Calculations on the (11-20) surface of Cd5SSe2Te2 in R3m (4.5 Å film) with PBE+D3 yield an electron affinity (EA) of 3.47 eV.
Calculations on a (001) film of SnO2 (about 8 Å thick, with Si for the outermost Sn) with GGA-PBEsol yield an electron affinity (EA) of 7.11 eV.
Calculations on tetragonal Pb₂SSe(100) in P4/nmm (film thickness 8.6 Å) with GGA-PBE yield an electron affinity (EA) of 3.37 eV.
Calculations on tetragonal O₂Zr(100) (film thickness 7.2 Å) with HSE06@PBE yield an electron affinity (EA) of 1.68 eV. In the lab, O2Zr (phase not stated) shows an electron affinity of 2.4 eV.
Calculations on the (110) surface of AlN in F-43m (4.6 Å film) with GGA-PBE yield an electron affinity (EA) of 3.53 eV. Experimentally, AlN (wurtzite, P63mc) has an electron affinity of 1.9 eV (298 K).
Calculations on rhombohedral GaLiSe₂(112̄0) in R3m (film thickness 16.2 Å) with GGA-PBEsol yield an electron affinity (EA) of 4.87 eV.
With GGA-PBEsol, we obtain for a selenium-for-sulfur substitution (SeS) in a sheet of GaS (site fraction 1/18) an electron affinity (EA) of 3.82 eV.
Calculations on the (010) surface of InGaN2 in Cm (5.0 Å film) with r2SCAN+D3(BJ) yield an electron affinity (EA) of 4.59 eV.
Calculations on an atomically thin sheet of 2H beta-GaSe (2-layer-thick film) with HSE06@PBE yield an electron affinity (EA) of 3.50 eV. As measured, GaSe (phase not stated) has an electron affinity of 3.35 eV.
With GGA-PBE, we obtain for tetragonal HfO₂(100) in P4₂/nmc (film thickness 9.0 Å) an electron affinity (EA) of 1.95 eV. When HfO2 (phase not stated) is measured, the electron affinity is 2.7 eV.
With PBE+D3, we obtain for an atomically thin sheet of Al₃BN₄ an electron affinity (EA) of 2.40 eV.
Calculations on CuPt-ordered AlInP₂(112̄0) in R3m (film thickness 8.0 Å) with HSEsol yield an electron affinity (EA) of 3.95 eV.
With TPSS, we obtain for the (001) surface of rock-salt PbTe in Fm-3m (12.9 Å film) (remark: doubtful: the k-points may have missed a band edge, or a crossing of bands) an electron affinity (EA) of 3.36 eV. In the lab, PbTe (Fm-3m) shows an electron affinity of 4.7 eV.
Calculations on monoclinic CdHgMg₂Te₄(010) in Cm (film thickness 4.7 Å) with HSE06@PBE yield an electron affinity (EA) of 3.28 eV.
With PBEsol+U, we obtain for rhombohedral MgO₂Zn(112̄0) in R3̄m (film thickness 9.0 Å) an electron affinity (EA) of 3.62 eV.
With rev-vdW-DF2, we obtain for an atomically thin sheet of CdI2-type Se₂Sn (2-layer-thick film) an electron affinity (EA) of 5.56 eV. As measured, Se2Sn (P-3m1) has an electron affinity of 5.18 eV (n-type).